{"formula": "orthorhombic BiSn2In", "sg": "Pmmn, No. 59", "case": "neutral In monovacancy", "xc": "r2SCAN+rVV10", "vacancy-induced Δμ_tot [Bohr magnetons]": 0.00}
{"formula": "Ca9In10Si12O48", "sg": "F222", "xc": "a learned potential, on a structure that the potential relaxed and DFT didn't", "volume of the MLFF-optimized structure without DFT optimization [Å3/atom]": 11.56, "formation energy from a machine-learning potential on its own relaxed structure without DFT relaxation [eV/atom]": -2.901, "MLIP energy above competing phases (MLIP-relaxed structure, no DFT relaxation) [meV/atom]": 38}
{"formula": "monoclinic Al7CuZr4", "sg": "P2/m, No. 10", "xc": "r2SCAN meta-GGA", "density [g/cm³]": 4.96, "decomposition energy (negative if stable) [meV/atom]": -13, "cohesive energy per atom [eV/atom]": 4.92, "Fermi-level density of states [per eV per atom]": 0.43}
{"formula": "triclinic Ir4CuSr5O18", "sg": "P1, No. 1", "xc": "r2SCAN meta-GGA", "bulk modulus B [GPa]": 71}
{"formula": "FeSn4", "sg": "P4/mmm", "case": "(101) surface", "xc": "r2SCAN meta-GGA", "surface energy per unit area [J/m²]": 0.65}
{"formula": "triclinic TaSr4N4", "sg": "P-1, No. 2", "xc": "r2SCAN meta-GGA", "mean atomic volume [Å3/atom]": 19.9}
{"formula": "tetragonal BeBaTe2(102) slab", "sg": "I-42d, No. 122", "xc": "r2SCAN+rVV10", "surface energy per unit area [J/m²]": 0.44}
{"formula": "tetragonal Zn4Co10MgSi5", "sg": "P4/m, No. 83", "xc": "r2SCAN meta-GGA", "density [g/cm³]": 7.63, "decomposition energy (negative if stable) [meV/atom]": 14, "cohesive energy per atom [eV/atom]": 4.17, "Fermi-level density of states [per eV per atom]": 0.23}
{"formula": "triclinic Ga6Y17GdO36", "sg": "P1, No. 1", "xc": "r2SCAN meta-GGA", "mean atomic volume [Å3/atom]": 13.3}
{"formula": "orthorhombic Ir2AlO6(110) slab", "sg": "Pbcn, No. 60", "xc": "r2SCAN meta-GGA", "surface energy per unit area [J/m²]": 1.62}
{"formula": "tetragonal NiZr4Ge(001) slab", "sg": "I422, No. 97", "case": "no spin", "xc": "DFT (PBEsol)", "surface energy per unit area [J/m²]": 1.95}
{"formula": "RhCuCd2Sb2", "sg": "I-42d", "xc": "r2SCAN+rVV10", "E_f [eV/atom]": -0.18}
{"formula": "orthorhombic ZrAcO2N", "sg": "Pnma, No. 62", "xc": "r2SCAN meta-GGA", "E_f [eV/atom]": -3.03}
{"formula": "Al2Te2Se", "sg": "Cmc21", "xc": "HSE06 hybrid DFT", "calculated direct band gap [eV]": 2.44, "calculated band-gap energy (incl. SOC) [eV]": 2.33}
{"formula": "SrTi4(AsO4)6", "sg": "R-3", "xc": "r2SCAN meta-GGA", "mean atomic volume [Å3/atom]": 14.1}
{"formula": "rhombohedral Au3ZnO4", "sg": "R-3m, No. 166", "xc": "a fit to the RPA's screening (on r2SCAN's bands)", "inverse screening radius [Å⁻¹]": 1.26}
{"formula": "triclinic Ag17Cu3", "sg": "P1, No. 1", "xc": "r2SCAN+rVV10", "density [g/cm³]": 10.40, "decomposition energy (negative if stable) [meV/atom]": 55, "cohesive energy per atom [eV/atom]": 3.26, "Fermi-level density of states [per eV per atom]": 0.25}
{"formula": "cubic Pd16Ti6Si7", "sg": "Fm-3m, No. 225", "xc": "r2SCAN meta-GGA", "mean atomic volume [Å3/atom]": 14.7}
{"formula": "orthorhombic MnAg2SiO4", "sg": "Pmn2_1, No. 31", "xc": "HSE06 hybrid DFT", "calculated energy gap [eV]": 1.66}
{"formula": "tetragonal Cu2Pd3", "sg": "I4/mmm, No. 139", "xc": "r2SCAN meta-GGA", "net spin moment [μ_B/atom]": 0.00}
{"formula": "Nb3Fe3Si2", "sg": "R-3m", "xc": "r2SCAN meta-GGA", "largest atomic magnetic moment [Bohr magnetons]": 2.40, "magnetization [T]": 0.70, "Fermi-level spin polarization magnitude [%]": 16, "energy of the lowest non-ferromagnetic order relative to the ferromagnetic state [meV per magnetic atom]": 12}
{"formula": "LiTiTa3N5", "sg": "Cmcm", "case": "(510) surface", "xc": "r2SCAN meta-GGA", "vacuum work function [eV]": 3.74}
{"formula": "ScHfZr3C4Sb", "sg": "P63mc", "xc": "r2SCAN meta-GGA", "E_f [eV/atom]": -0.98}
{"formula": "orthorhombic Ni3Co", "sg": "Cmmm, No. 65", "xc": "r2SCAN meta-GGA", "density [g/cm³]": 9.22, "decomposition energy (negative if stable) [meV/atom]": 19, "cohesive energy per atom [eV/atom]": 4.67, "Fermi-level density of states [per eV per atom]": 0.98}
{"formula": "triclinic Sb16S3F42", "sg": "P1, No. 1", "xc": "r2SCAN+rVV10", "density [g/cm³]": 4.65, "decomposition energy (negative if stable) [meV/atom]": 27, "cohesive energy per atom [eV/atom]": 3.76}
{"formula": "monoclinic HgCu2SiSe3S", "sg": "Cm, No. 8", "xc": "r2SCAN meta-GGA", "bulk modulus B [GPa]": 69}
{"formula": "tetragonal PbS2(110) slab", "sg": "I4/mcm, No. 140", "xc": "r2SCAN+rVV10", "surface energy per unit area [J/m²]": 0.49}
{"formula": "RuSbS", "sg": "P21", "xc": "r2SCAN+rVV10", "bulk modulus B [GPa]": 142}
{"formula": "triclinic IrNi7As7TeSe8(100) slab", "sg": "P1, No. 1", "case": "slab: large", "xc": "the study of adsorption in BEEF-vdW (on RPBE's structures)", "σ_BEEF-vdW(ΔE_ads(H)) [eV]": 0.09, "σ_BEEF-vdW(ΔE_ads(S)) [eV]": 0.21, "BEEF-vdW ensemble standard deviation of E_ads(H) − E_ads(S) [eV]": 0.21}
{"formula": "orthorhombic ZnKH3", "sg": "P2_12_12_1, No. 19", "xc": "DD-r2SCANH with spin-orbit coupling", "calculated energy gap [eV]": 6.68}
{"formula": "monoclinic TiGa2O5", "sg": "P2_1/c, No. 14", "case": "elements: metals", "xc": "HSE06 hybrid DFT", "E_form of the lowest-energy stoichiometric antisite pair [eV]": 0.02}
{"formula": "cubic Zr3ScC4", "sg": "Pm-3m, No. 221", "xc": "r2SCAN meta-GGA", "bulk modulus B [GPa]": 213}